Calculated properties

formula, symmetry, system, theory, acceptor energy level E_A measured from the top of the valence band [eV], deepest defect level measured from the nearest band edge [eV], peak position of the acceptor luminescence band [eV], classical capture barrier height in the configuration coordinate diagram [eV]
ordered Cd0.5Zn0.5BeTe2, "I-4, no. 82", tellurium-site antimony (Sb_Te), "r2SCAN+rVV10, against HSE06's band edges", 0.72, 0.72, 1.82, 3.29
chalcopyrite CuBSe2, "I-42d, no. 122", selenium-site arsenic (As_Se), "r2SCAN, against HSE06's band edges", 0.80, 0.80, 1.50, 6.70